Simulation summary

Crystal	Space group	Method	Remark	Electron effective mass [mₑ]
Ba7CaO8	P-6m2	EV93	-	0.63
trigonal SnSiSSe₃	#156	BEEF-vdW	-	0.42
rhombohedral Pb₆HgSTe₆	#160	r2SCAN-L	-	0.39
CuAu-ordered AgInSe2	P-4m2	rMGGAC	-	0.13
tetragonal Ac₂SeSBr₂	#115	HLE17	-	0.82
tetragonal Cs₃KAuCl₃	#123	PBEsol	-	0.82
monoclinic Hf₂SnS₄Se₂	#8	vdW-DF-C09	doubtful	0.67
GaAl3P2Sb2	Cm	HSEsol+SOC	-	0.25